r2SCAN meta-GGA gives RbCs3I4 in Cmmm, orthorhombic (lattice parameters set to Cs3RbBr4 values) an average nearest-neighbor distance of 3.570 angstrom and an average nearest-neighbor distance at the 6-coordinate I site of 3.613 angstrom.

BEEF-vdW predicts that InScY2N4 in P4/mmm, tetragonal (-0.5% (001) biaxial strain) has a lowest Γ-point phonon frequency excluding acoustic modes (imaginary reported as negative) of -185.1 cm⁻¹.

HSE06 hybrid DFT gives Hf2InC MAX phase in P63/mmc (at 8 GPa) a calculated band gap Eg of 0.00 eV. In experiments on Hf2InC (211 MAX phase, P63/mmc) at ambient pressure, the band gap is 0 eV (a metal, no gap).

DFT-LDA gives TlLiRb2I4 in P2/m, monoclinic a lowest Γ-point phonon frequency excluding acoustic modes (imaginary reported as negative) of -44.62 cm⁻¹, an average electronic part of the relative permittivity of 4.037 and a long-wavelength refractive index n∞ averaged over polarisation directions of 2.009.